Computed values

crystal  case  method  remark  result
adsorbed NH2 on bare amorphous HfO2  associative (non-dissociative) adsorption at 0.84 nm⁻²  HSE06-D3//r²SCAN+rVV10  not checked against measurements; one small patch, and a learned potential made the glass  adsorption energy (negative if bound) -1.67 eV
Ta atom inserted into amorphous Si2N2O  total charge +2, EF halfway between the band edges, sample mean over cells with the metal at each cell's lowest-energy site  PBEsol on r²SCAN geometries  not checked against measurements; a learned potential made the glass; the guest binds to a flaw of the glass in some cells; this method may prefer other sites  solution energy (against bulk Ta) 3.03 eV; solution energy (against a free Ta atom) -5.90 eV